Task: estimate the HSE06 on r2SCAN geometries result for an O atom (bonded to 3 In and 1 Ga at 1.88 to 2.23 Å) in In-Ga-Zn oxide (amorphous, 5:1:3 metal atomic ratio) (defect-free quenched configuration #3) (remark: such values missed their lab check; a learned potential made the glass).
Answer: ¹⁷O NMR quadrupolar coupling parameter C_Q -2.43 MHz

Task: estimate the PBEsol result for magnesium- and tantalum-codoped wurtzite AlN, with 16.7% and 8.33% of cation sites occupied, respectively (uniform switching path through layered-hexagonal, (0001) film, ε_biax = +3%, one quasirandom Al36Mg8Ta4N48 cell) (remark: not checked against measurements).
Answer: polarisation switching barrier 94.9 meV per formula unit, reaction energy of polarization switching, E_final − E_initial, without dopant rearrangement 5.8 meV per formula unit and switched charge density along c divided by two (Ps) 108.3 μC/cm2

Task: estimate the a mean-field microkinetic model on rev-vdW-DF2 (worse than guessing on published processes) result for thermal ALD of Rh on Rh(111) using sequential pulses of CpRh(cod), NH3 and H2 (doses: 10 Pa for 2 s then 100 Pa for 10 s then 100 Pa for 10 s, with 5 s purges, cod: 1,5-cyclooctadiene) (remark: this model missed its lab check; the model has no sink for the precursor's carbon, so any that stays limits growth; the precursor may go on decomposing, so the real window may end far lower; the film may be impure).
Answer: ALD window lower temperature limit, 50–400 °C scan 300 °C

Task: estimate the r2SCAN+rVV10 result for PMe3 adsorbed on hydroxylated α-Al2O3(0001), with 15.3 bridging OH per nm² (coverage 0.73 per nm², intact) (remark: not checked against measurements).
Answer: adsorption energy, defined as E(adsorbate/surface) − E(surface) − E(free adsorbate) -0.63 eV

Q: What does ωB97M(2)//PBE0-D3(BJ) give for the gas-phase reaction V(OEt)4 + H2O → V(OH)(OEt)3 + EtOH (remark: not checked against measurements; the saddle lies below the separated products; the barrier from the reactants' complex may be much higher)?
A: The one-step enthalpic barrier at 298 K, measured from the isolated reactants is 15.7 kJ mol⁻¹.

Task: estimate the PBEsol ΔSCF on r2SCAN+rVV10 geometries result for a surface Co atom (bonded to H and 9 Co, and to Si of the adsorbate; 0.1 Å above the adsorbate-free surface's top heavy atom; one of 6 alike) beside reacted trisilylamine (split into H8NSi3 (on Co) and H (on Co)) on bare Co(0001) (coverage 1.19 per nm²) (remark: its lab check passed, but had no case like this; its calibration, in a metal, may not carry over; other products may be lower; about the mean of a spin-split line).
Answer: Co 2p3/2 BE (vs. EF, one-point calibration to experiment) 778.38 eV

Q: What does r2SCAN+rVV10 give for a shorted capacitor of tetragonal (P4mm) PbTiO3 (001) between Pt(001) electrodes (17 cation planes thick, ending in TiO2, at -2% biaxial strain, fcc Pt strained to fit the film, abrupt single-domain model, planes counted from the interface that the polarization points away from) (remark: not checked against measurements)?
A: The average Bader charge of the cations in cation plane 1 is 2.24 e, the average Bader charge of the cations in cation plane 2 is 1.43 e, the average Bader charge of the cations in cation plane 3 is 2.27 e, the average Bader charge of the cations in cation plane 4 is 1.42 e, the average Bader charge of the cations in cation plane 5 is 2.27 e and the average Bader charge of the cations in cation plane 6 is 1.42 e.

Q: What does r2SCAN+rVV10 give for the reaction O-H* + Hf(NMe2)4 → O-Hf(NMe2)3* + HNMe2 (first ligand exchange) on hydroxylated bixbyite In2O3(111) with 3.4 bridging OH/nm² (periodic surface cell, 1.78 nm²)?
A: The zero-point correction to Ea from the adsorbed state is -0.10 eV, the ZPE correction to the transition state energy, referenced to the separated reactants is -0.08 eV, the ZPE shift of the initial-state adsorption energy (before reaction) is 0.03 eV and the zero-point correction to ΔE_rxn, from the separated reactants to the separated products is 0.06 eV.

Q: What does PBEsol give for a contact between two (111) faces of Al3Sc in the L12 structure with 8.1 sulfur atoms per square nanometer in between (bottom layer named first, in-plane close-packed rows parallel, upper lead aligned with lower lead) (remark: the same calculation in r2SCAN missed its lab check; an idealized interface)?
A: The smallest work of separation among the possible fracture planes is 0.66 J m-2.

Task: estimate the HSE06 on r2SCAN geometries result for a Ga atom (bonded to 4 O; to 5 O without the defect; 2.41 Å from the defect) at interstitial H (charge -1; as a hydroxyl; nearest metals Zn at 2.4 Å, Ga at 2.4 Å, Zn at 2.5 Å, In at 2.7 Å and In at 2.8 Å) in non-crystalline InGaZnO4 (remark: such values missed their lab check; a learned potential made the glass; metals trap two of the electrons, and in HSE06 such forms are almost never as stable as charge +1).
Answer: ⁷¹Ga NMR quadrupolar coupling parameter C_Q -13.6 MHz

Task: estimate the optB88-vdW//rev-vdW-DF2 result for tmeda adsorbed on Si-terminated CoSi2(111) precovered with 2.7 Co per nm² (1.12 nm² cell, tmeda: tetramethylethylenediamine) (remark: the same calculation in rev-vdW-DF2 missed its lab check on clean surfaces).
Answer: energy of adsorption (negative = exothermic) -2.35 eV and change in adsorption energy relative to the clean surface (positive = weaker binding) -0.65 eV

Task: estimate the r2SCAN+SOC + Boltzmann transport with a constant mean free path result for SrIn4 (space group #12) (relaxed using the r2SCAN functional, b the shortest axis and a the longest) (remark: the same calculation in r2SCAN missed its lab check; the mean Hall coefficient's sign depends on the scattering that is assumed; so anisotropic that a polycrystal's value can lie far from the mean).
Answer: ordinary Hall coefficient R0 in the weak-field limit at 295 K, averaged over directions (negative for electron-like carriers) -1.86 ×10⁻¹⁰ m³/C

Task: estimate the PBEsol (partly with r2SCAN force constants) + T-matrix and Boltzmann transport result for an Er_Ga center in hexagonal gallium mononitride (neutral defects, 1 × 10²⁰ cm⁻³, directionally averaged) (remark: the same calculation in r2SCAN missed its lab check; from a small supercell, whose images affect the defect strongly).
Answer: lattice thermal conductivity at room temperature with defect scattering from the mass difference only 118 W/(m·K) and κ_lat at room temperature with the defect modeled as a pure force-constant perturbation 134 W/(m·K)

Task: estimate the rev-vdW-DF2 result for an overlayer of (CH3)3CN on the Mo/N-terminated (001) surface of β-Mo2N (cell cross-section 1.62 nm^2) (remark: not checked against measurements; the surface itself rearranges; a forced packing, past saturation).
Answer: average formation energy per adsorbate at a coverage of 4.9 nm⁻², relative to gas-phase CH4, NH3 and H2 2.94 eV and average formation energy per adsorbate at a coverage of 5.6 nm⁻², relative to gas-phase CH4, NH3 and H2 3.59 eV

Q: What does LAK + Boltzmann transport with a constant relaxation time give for D019 MoIr3 (after r2SCAN structural relaxation) (remark: the same calculation in r2SCAN missed its lab check on Hall coefficients for a constant mean free path; a component's sign depends on the scattering that is assumed)?
A: The ordinary RH (B ∥ a, B → 0, 295 K) is 1.86 ×10⁻¹⁰ m³/C, the low-field ordinary RH (295 K, H ∥ c) is 3.74 ×10⁻¹⁰ m³/C and the ordinary Hall coefficient R0 in the weak-field limit at 295 K, averaged over directions (negative for electron-like carriers) is 2.49 ×10⁻¹⁰ m³/C.

Task: estimate the HSE06 ΔSCF on r2SCAN+rVV10 geometries result for a surface O atom (bonded to Si, and to Si of the adsorbate; accepting an H bond from O; 0.4 Å below the adsorbate-free surface's top heavy atom) beside the adsorbed product of the step O-H* + SiPh(OMe)3 → O-SiPh(OMe)2* + MeOH on a-SiO2 with OH coverage of 4.1 nm⁻² (θ = 0.69 nm⁻²) (remark: its lab check passed, but had no case like this; one small patch, and a learned potential made the glass; the surface is metastable, as it has a lower form; the product may have lower forms).
Answer: O 1s core ionization energy (relative to the vacuum level of the surface with no adsorbate, calibrated using one experimental peak) 538.26 eV and ΔEB(O 1s) relative to the substrate line 0.09 eV

Task: estimate the r2SCAN on r2SCAN+rVV10 geometries result for a vacuum-separated HfO2 (011) slab containing 8 cation planes and constructed from the non-centrosymmetric orthorhombic structure (space group Pca2_1) (polar axis c, with 1 × (O²⁻ added on the positive face and O²⁻ taken off on the negative face) per 37 Å² cell) (remark: not checked against measurements; it may have no barrier to the lower form; only metastable).
Answer: difference in vacuum energy level, positively poled face minus negatively poled face 1.68 eV

Q: What does rev-vdW-DF2 give for CH3 adsorbed on the Ni(111) surface (remark: this method missed its lab check on binding energies)?
A: The adsorption free energy in the harmonic approximation at 200 °C and 10 Pa is -0.96 eV, the adsorption free energy in the harmonic approximation at 300 °C and 10 Pa is -0.72 eV and the adsorption free energy in the harmonic approximation at 400 °C and 10 Pa is -0.48 eV.

Task: estimate the PBEsol result for N-for-O substitution in a monoclinic HfO2(001) stack with Ti3AlC(001) electrodes on both sides (1.7 Å from the outermost atomic plane of the electrode at interface 1, coordinated by 2 Hf and 1 Ti, 7.5×10¹³ cm⁻²) (remark: one site in one model; the defect moves or rebonds away from this site; not checked against measurements).
Answer: E_f(EF,electrode) relative to molecular N2 and molecular O2 2.43 eV

Q: What does r2SCAN give for Sb-doped InGaZnO4 (R3m, 11.1% of Zn sites substituted, 1.4×10²¹ cm⁻³) (layered Ga/Zn ordering, periodically repeated neutral impurities, r2SCAN lattice of the pure host crystal, spin-orbit coupling not included) (remark: not checked against measurements)?
A: The computed band gap of the pristine host is 1.749 eV.

Task: estimate the LDA result for La-substituted m-phase ZrO2 (P21/c) with a La cation fraction of 6.25% and a compensating O-vacancy fraction of 1.56% (εxx = εyy = -1% referred to the polar phase's (001) plane, this phase's own lowest-energy orientation, one SQS realization, Zr30La2O63) (remark: not checked against measurements).
Answer: ⟨ε^S⟩, static relative permittivity 19.6, out-of-plane static permittivity at fixed strain, long axis along the film normal and twofold axis in plane 16.7, mean high-frequency relative permittivity 5.31, minimum principal static dielectric constant (clamped, constant strain) 16.6, intermediate principal static dielectric constant (strain-clamped) 20.6 and largest principal static dielectric constant at fixed strain 21.7

Q: What does DD-PBE0 on r2SCAN+rVV10 geometries give for oxygen-deficient Al-doped rutile TiO2 (2 Ti-site Al and 1 O vacancy in 16 f.u.) (film orientation: (101), biaxial strain: +2%, space group: P1, configuration: lowest in energy found) (remark: not checked against measurements; the rutile cell can't hold a distortion that may lower it; for one orientation of the dopants)?
A: The computed electronic band gap is 3.44 eV.

Task: estimate the rev-vdW-DF2 on r2SCAN+rVV10 geometries result for one Cu atom on a free-standing octahedral (1T) PtSe2 monolayer missing one Se atom from its upper face (remark: the same calculation in r2SCAN+rVV10 missed its lab check; the highest hop lies on one face, not in the crossing).
Answer: penetration transition-state energy vs. free atom -1.73 eV and ΔETS for passing through the sheet (ref. adatom on pristine sheet) 0.01 eV

Task: estimate the rev-vdW-DF2 result for Si substituting for Mo in free-standing monolayer 2H-MoS2 (remark: such values missed their lab check).
Answer: charge-state transition level (−/2−) referenced to the VBM 1.74 eV, charge-state transition level (−/2−) under the CBM -0.01 eV and ε(-1/-2) − E_vac -4.42 eV

Q: What does harmonic transition-state theory on r2SCAN+rVV10//rev-vdW-DF2 give for the reaction Ru(acac)2(CO)* → Ru(acac)(CO)* + acac* on Al-terminated RuAl(100) (acac: acetylacetonate) (remark: the same calculation in rev-vdW-DF2 missed its lab check on barriers; no saddle was found on the path)?
A: The 200 °C forward rate constant, log10(k/s⁻¹) is 7.7, the 300 °C forward rate constant, log10(k/s⁻¹) is 8.6, the 400 °C forward rate constant, log10(k/s⁻¹) is 9.3 and the log10 of the reverse reaction rate per site in s⁻¹ at unit coverages and 300 °C is 8.9.

Task: estimate the r2SCAN+rVV10 result for tetragonal ZrO2:Si (P42/nmc, Si at 12.5% of cations) (σ = 0, single SQS configuration, Zr28Si4O64) (remark: the tetragonal cell is distorted, and is tetragonal only on average).
Answer: average dynamical charge of Si, Born (transverse) 3.88 e, average dynamical charge of Zr, Born (transverse) 5.34 e and average dynamical charge of O, Born (transverse) -2.58 e

Task: estimate the RPBE result for Cl on Al's site in Al3Hf (space group I4/mmm) (the 4d Al site, D022 structure) (remark: not checked against measurements).
Answer: formation energy relative to the most stable Cl site in the extreme Al-rich limit, where a native defect has zero formation energy 1.14 eV, formation energy relative to the most stable Cl site in the extreme Hf-rich limit, where a native defect has zero formation energy 0.49 eV and relative formation energy of Cl (most stable site = 0) at chemical potentials midway between the two limits 0.49 eV

Task: estimate the PBEsol result for LaAu (space group Pnma) (r2SCAN structure, axes b < c < a).
Answer: ballistic-limit conductance per cross-sectional area, current crossing the (001) plane 0.320 ×10¹⁵ S/m², ballistic-limit conductance per cross-sectional area, current crossing the (100) plane 0.295 ×10¹⁵ S/m², ballistic-limit conductance per cross-sectional area, current crossing the (010) plane 0.284 ×10¹⁵ S/m², ballistic-limit conductance per cross-sectional area, current crossing the (110) plane 0.294 ×10¹⁵ S/m², ballistic-limit conductance per cross-sectional area, current crossing the (101) plane 0.329 ×10¹⁵ S/m² and ballistic-limit conductance per cross-sectional area, current crossing the (011) plane 0.298 ×10¹⁵ S/m²

Task: estimate the PBEsol result for Dy-doped tetragonal (P42/nmc) ZrO2 with Dy on 18.8% of cation sites and compensating vacancies on 4.69% of O sites (σ = 0, single SQS configuration, Zr26Dy6O61) (remark: not checked against measurements; the tetragonal cell is distorted, and is tetragonal only on average; nearer to cubic than to tetragonal).
Answer: mean high-frequency relative permittivity 5.33

Task: estimate the PBEsol ΔSCF on HSE06 geometries result for an Al atom (bonded to 4 O at 1.75 to 1.78 Å; 1.8 Å into the amorphous Al2O3 from the interface) in a stack of Al2O3 on (110)-oriented In0.5Ga0.5As (remark: atoms' shifts narrowly missed their lab check; one small model of the interface; the alloy is an ordered stand-in; the frozen core made Al's shifts 12% off in test molecules).
Answer: EB − ⟨EB⟩ for Al 2p (average taken inside the amorphous Al2O3) -0.09 eV, ΔEB(Al 2p, initial state) relative to the amorphous Al2O3 interior mean 0.17 eV and Al 2p binding-energy shift due to final-state effects (reference: average line inside the amorphous Al2O3 film) -0.26 eV

Task: estimate the r2SCAN-D4/SMD//B3LYP-D4 result for the aqueous reaction SiF2NH(SiH2NH)2 (ring cluster model of silicon nitride) + HF with Si–N cleavage at SiF2-NH (3 additional explicit water molecules, 1 M etchant, associative mechanism) (remark: this method missed its lab check).
Answer: relative Gibbs energy of the pre-reactive complex (25 °C, separated reactants as zero) 28.4 kJ mol⁻¹, Gibbs free energy of the first transition state (Si-F bond formation and H transfer) relative to the separated reactants at 25 °C 45.5 kJ mol⁻¹, free energy of intermediate 1 (adduct) at 25 °C with respect to the separated reactants 13.4 kJ mol⁻¹, ΔG‡ of TS2 (2 H transfers) measured from the separated reactants at 25 °C 23.0 kJ mol⁻¹, G_rel of intermediate 2 (adduct, 25 °C, reference: reactants at infinite separation) -14.4 kJ mol⁻¹ and relative Gibbs energy of the third transition state (Si-O bond formation, 25 °C, separated reactants = 0) 9.4 kJ mol⁻¹

Task: estimate the transition-state theory on optB88-vdW//r2SCAN+rVV10 result for the reaction OH* + H2 → H* + H2O on model native oxide of Cu: Cu2O(100), bridging OH coverage 5.6 per nm² (1.43 nm² periodic slab, gas held at 10 Pa) (remark: r2SCAN+rVV10 missed its lab check on barriers).
Answer: activation energy of the reaction from the adsorbed state, from the local Arrhenius slope at 250 °C 1.10 eV, log10(k/s⁻¹) from the adsorbed state at 250 °C -0.1, base-10 logarithm of the reverse rate coefficient in s⁻¹ at 250 °C 10.3 and log10 of the fraction of impinging molecules that react at 250 °C -12.3